Calculated properties

Compound	Space group	Method	Average volume per atom [Å³ per atom]
tetragonal YScZn6	P4/mmm	HSE06	17.2